Computed values

TlGeTe$_{3}$ (space group P2$_{1}$/m, No. 11) was studied in r2SCAN meta-GGA (remark: doubtful: the cell's symmetry or starting geometry may have kept it from a lower structure), where its shortest Te nearest-neighbour distance equals 2.807 Å and its distance from Te to its farthest first-shell neighbor equals 3.986 Å.